First-principles data

* C_Al in RuAl(100) (Al termination, depth 2.8 Å), C relaxes off the site: rev-vdW-DF2 (remark: this method missed its lab check on pure metals) substitution energy (C taken from gaseous CH4 minus 2 H2, Al returned to solid Al) 4.59 eV, segregation energy (from the like site 5.8 Å deep, negative if this site is favored) -0.22 eV
* C_Si in CoSi$_{2}$(111) (Si termination, depth 1.5 Å): r2SCAN+rVV10 on rescaled rev-vdW-DF2 geometries (remark: the same calculation in rev-vdW-DF2 missed its lab check on pure metals; the thin clean slab is slightly more stable with its upper planes slid; a whole plane shifted sideways, so it may depend on the slab's size) substitution energy (C taken from gaseous CH4 minus 2 H2, Si returned to solid Si) 4.41 eV
* Ag in place of one Ti atom 1.8 Å below the Si-terminated C54-TiSi2(111) surface, axes a < b < c, Ag relaxes off the site: r2SCAN+rVV10 on rescaled rev-vdW-DF2 geometries (remark: the same calculation in rev-vdW-DF2 missed its lab check on pure metals; the clean surface is partly reconstructed) substitution energy (Ag taken from solid Ag, Ti returned to solid Ti) 2.57 eV, segregation energy (from the like site 4.7 Å deep, negative if this site is favored) -1.17 eV
* Ag on Ta's site in amorphous Ru50Ta50, mean over sites: r2SCAN (remark: not checked against measurements; a learned potential made the glass; only 2 sites gave a value) substitution energy (against bulk Ag and bulk Ta) 1.46 eV